We ran DFT (r2SCAN) on CaAu$_{10}$Ga$_2$ (Fmmm) and found that its CIELAB lightness L* is 89, its CIE 1976 a* coordinate is -3, its CIE 1976 b* coordinate is 10 and its chroma in the CIE L*a*b* colour space is 11.
When YMg$_2$As$_2$ (P$\bar{3}$m1) is calculated with DFT (r2SCAN), the CIELAB lightness L* is 56, the CIE 1976 a* coordinate is 0.00, the CIE 1976 b* coordinate is -16 and the chroma in the CIE L*a*b* colour space is 16.
When Ti$_5$WC$_6$ (C2/m) is calculated with DFT (r2SCAN), the CIELAB lightness L* is 71, the CIE 1976 a* coordinate is -2, the CIE 1976 b* coordinate is -4 and the chroma in the CIE L*a*b* colour space is 4.
When MgW$_2$Ir$_3$ (P4/mmm) is calculated with DFT (r2SCAN), the CIELAB lightness L* is 81, the CIE 1976 a* coordinate is -3, the CIE 1976 b* coordinate is 0.00 and the chroma in the CIE L*a*b* colour space is 3.
We ran DFT (r2SCAN) on CaCu$_2$GaSi (Imm2) and found that its CIELAB lightness L* is 77, its CIE 1976 a* coordinate is -3, its CIE 1976 b* coordinate is 0.00 and its chroma in the CIE L*a*b* colour space is 3.
We ran DFT (r2SCAN) on SrMnAl3 (Pm-3m) and found that its CIELAB lightness L* is 75, its CIE 1976 a* coordinate is -5, its CIE 1976 b* coordinate is 5 and its chroma in the CIE L*a*b* colour space is 7.
When Zr$_6$GaBi (Pm$\bar{3}$) is calculated with DFT (r2SCAN), the CIELAB lightness L* is 80, the CIE 1976 a* coordinate is -2, the CIE 1976 b* coordinate is 6 and the chroma in the CIE L*a*b* colour space is 6.
When LaHf$_2$N$_3$ (P$\bar{3}$m1) is calculated with DFT (r2SCAN), the CIELAB lightness L* is 79, the CIE 1976 a* coordinate is 1, the CIE 1976 b* coordinate is 65 and the chroma in the CIE L*a*b* colour space is 65.
When CoRu$_3$As$_8$ (P2/m) is calculated with DFT (r2SCAN), the CIELAB lightness L* is 74, the CIE 1976 a* coordinate is 0.00, the CIE 1976 b* coordinate is -3 and the chroma in the CIE L*a*b* colour space is 3.
When Ta$_6$Mo (C2/m) is calculated with DFT (r2SCAN), the CIELAB lightness L* is 74, the CIE 1976 a* coordinate is 2, the CIE 1976 b* coordinate is 0.00 and the chroma in the CIE L*a*b* colour space is 2.
When V$_2$Fe$_3$Zn (P4/mmm) is calculated with DFT (r2SCAN), the CIELAB lightness L* is 80, the CIE 1976 a* coordinate is 1, the CIE 1976 b* coordinate is 4 and the chroma in the CIE L*a*b* colour space is 4.
When BaNi3Sn2 (P63/mmc) is calculated with DFT (r2SCAN), the CIELAB lightness L* is 71, the CIE 1976 a* coordinate is 1, the CIE 1976 b* coordinate is 6 and the chroma in the CIE L*a*b* colour space is 6.